Simulation summary

Within r2SCAN+rVV10, trigonal GeO2(10-10) with a cubic MgAl2O4(111) overlayer is found to have a shortest distance across of 1.82 Å.

Fm-3m ScSb(100) on Fm-3m CaSe(100) was studied in r2SCAN+rVV10, where its shortest distance across equals 2.88 Å and its interface dipole equals 1.34 eV.

cubic ScPd3(100)/brownmillerite Ba2In2O5(100) was studied in r2SCAN+rVV10 with HSE06 band edges (remark: this method failed a lab check: a barrier's change between two metals on one substrate), where its electron barrier equals 0.494 eV and its hole barrier equals 1.69 eV.

Experimentally, the interface of Si with Ge has a conduction band offset of 0.24 eV (in size, 298 K, n-Ge on p-Si heterojunction, capacitance-voltage) and a valence band offset of 0.4 eV (Ge's edge is the higher, (111) face, approximate, Ge deposited on Si(111) 7x7, photoemission). the junction between Ge and Si on a (110) Si0.375Ge0.625 substrate was studied in HSE06 + spin-orbit coupling, where its electron barrier from the first layer into the second equals -0.415 eV, its hole barrier from the first layer into the second equals 0.750 eV, its calculated first layer's gap equals 0.602 eV and its calculated second layer's gap equals 0.937 eV.